Computed values

Within HSE06, ZnCr₅S₈ [I4̄m2] is found to have a theoretical bandgap of 1.1 eV.
Within HSE06, CdBeS₂ [Pmc2₁] is found to have a theoretical bandgap of 3.2 eV.
NiAl₂Se₄ [R3̄m] was studied in HSE06, where its theoretical bandgap equals 2.1 eV.
RbH₃P₂O₆ [P1̄] was studied in HSE06, where its theoretical bandgap equals 7.3 eV.